DFT results

V₂MnPd₆(001) surface (C2/m) (film thickness 7.7 Å) was studied in LDA (VWN) (remark: doubtful: it includes the strain energy of another functional's geometry), where its γ_surf equals 2.39 J/m².